First-principles data

Compound  Symmetry  Case  Functional  Remark  Result
gaseous BOF  -  name: fluorooxoboron  CCSD(T)//ωB97X-D3(BJ)  not checked against measurements  vertical ionization energy 13.57 eV; adiabatic IP 13.07 eV
Hf(NMe2)4 adsorbed on hydroxylated hexagonal La2O3(0001), with 10.0 OH per nm²  -  molecularly adsorbed at 0.83 per nm²  r²SCAN+rVV10  one of several forms of this termination; the surface is metastable, as it has a lower form  shortest Hf-O bond length between adsorbate and surface 2.19 Å; closest H···N hydrogen-bonding contact, surface O-H as donor 1.78 Å; largest Hf-N bond length change upon adsorption 0.238 Å; largest C-N bond length change upon adsorption -0.015 Å; largest C-H bond length change upon adsorption 0.013 Å
gaseous CF2ClCF2Cl  -  name: 1,2-dichlorotetrafluoroethane  B2GP-PLYP-D3(BJ)//ωB97X-D3(BJ)  not checked against measurements; DFT may falsely share the charge between the ion's pieces  adiabatic ionization energy (the cation is much stretched) 11.48 eV
ordered Hf₀.₅Zr₀.₅O₂  Pc, no. 7  Ti_Hf–Hᵢ center, ordered alloy, lowest-energy configuration for each charge state  HSE06 hybrid DFT  the supercell may bias an open shell's anisotropy; not checked against measurements  lowest eigenvalue of the elastic dipole tensor in charge state -2, with the Fermi level at the VBM (positive for lattice expansion) -3.6 eV; P2 (principal elastic dipole components ordered P1 ≤ P2 ≤ P3, positive = expansive), q = -2, EF = E_VBM 6.1 eV; largest elastic dipole eigenvalue at charge -2, Fermi energy at the valence-band maximum (positive if the lattice expands) 9.6 eV
bixbyite In₂O₃  Ia-3, no. 206  Al_In–C_O center, charge +2, C1 symmetry, atom: the defect's C, with 2 O and 1 Al as neighbours  r2SCAN meta-GGA  the structure may be metastable in r2SCAN  Einstein frequency along the stiffest axis (all other atoms fixed) 1166 cm^-1; Einstein wavenumber along the intermediate principal axis (all other atoms fixed) 1142 cm^-1; Einstein wavenumber along the softest principal axis (all other atoms fixed) 439 cm^-1
gaseous CoH(chd)  -  name: (1,3-cyclohexadiene)hydridocobalt  ωB97M-V//ωB97X-D3(BJ)  -  ground-state multiplicity 3
isolated neutral Se–Sb diatomic system  -  minimum-energy electronic state among those found  scalar-relativistic r²SCAN  -  energy of the HOMO with the atoms 1.3 Å apart -2.89 eV; energy of the HOMO with the atoms 1.4 Å apart -3.02 eV; energy of the HOMO with the atoms 1.5 Å apart -3.17 eV; energy of the HOMO with the atoms 1.6 Å apart -3.33 eV; energy of the HOMO with the atoms 1.8 Å apart -3.70 eV; energy of the HOMO with the atoms 2 Å apart -4.10 eV
clean (111) surface of copper  -  butylphosphonic acid adsorbed, 1.48 nm² of surface per supercell  r²SCAN+rVV10  -  closest O···Cu contact, O of the molecule to Cu of the surface 2.03 Å; net Bader charge on the adsorbed molecule -0.06 e
electron-induced loss of a singly charged fluorine cation from gas-phase OsF₃ leaving neutral OsF₂ and 2 free electrons  -  -  r²SCAN-D4//ωB97X-D3(BJ)  not checked against measurements  thermochemical threshold at 0 K 21.66 eV
SiH3(NEt2) adsorbed on bare Si(100), with buckled dimers (p(2×2))  -  coverage 0.85 per nm², reacted: split into SiH3 (on Si) and C4H10N (on Si), 1 Si-N bond opened  ωB97M-V//r²SCAN+rVV10  the same calculation in r2SCAN+rVV10 missed its lab check; other products may be lower  ΔE_ads, reactive, from the gas phase (exothermic < 0) -2.76 eV
intact Zn–O bond near the amorphous HfO₂/amorphous InGa₃Zn₂O₈ interface  -  0.2 Å into the amorphous InGa3Zn2O8 from interface 2, total charge 0, reaction: Zn-O + H2 → Zn-H + H-O  RPBE + transition-state theory with a kT/h prefactor  one path at one site in one model; not checked against measurements  log10 of the ZPE-corrected reverse rate constant in s⁻¹ at 125 °C 4.9; log10 of the ZPE-corrected reverse rate constant in s⁻¹ at 400 °C 8.4
amorphous phase of In-Ga-Zn-O with 2:1:2 cation stoichiometry  -  Zn atom (bonded to 4 O at 1.92 to 1.99 Å), undefected host, quenched structure no. 1  LAK on r²SCAN geometries  such values missed their lab check; a learned potential made the glass  ⁶⁷Zn quadrupole coupling constant (C_Q) 16.3 MHz
CH₃C(C)CHC(CH₂)CH₂* + O* → CH₃C(C)CC(CH₂)CH₂* + OH* on Ru(10-15)  -  -  optB88-vdW//rev-vdW-DF2  not checked against measurements  reaction energy E_rxn, non-interacting separate adsorbates 0.56 eV
stack of MoS2, WS2 and WS2 (bottom to top) in AbA BcB CbC stacking  -  stacking listed bottom to top, anions in uppercase, layers strained to a common in-plane lattice constant  r²SCAN+rVV10  not checked against measurements  vdW gap d_vdW between layers 1 and 2 from the bottom (atomic plane to atomic plane) 3.116 Å; vdW gap d_vdW between layers 2 and 3 from the bottom (atomic plane to atomic plane) 3.134 Å
the gas-phase ion-pair formation e⁻ + LaI2(OH) → LaI2⁺ + OH⁻ + e⁻  -  -  CCSD(T)//ωB97X-D3(BJ)  not checked against measurements  thermochemical threshold at 0 K 9.75 eV
O-site vacancy in 5:1 Ga:Zn amorphous oxide (cation atomic ratio)  -  174-atom supercell, sample 3, EF at the CBM, referenced to ½O₂  HISS  a learned potential made the glass; not checked against measurements; corrected for the glass's own relaxation  formation energy at the most stable site in charge state +2 4.05 eV